DFT results

crystal & space group & theory & remark & ΔH$_{mix}$ relative to W$_2$MoReS$_8$ (Pmm2) and Ti$_2$MoReS$_8$ (Pmm2) [meV/atom] \\
\hline
TiWMoReS$_8$ & #25 & DFT-PBE & doubtful: it includes the strain energy of another functional's geometry & -62.26 \\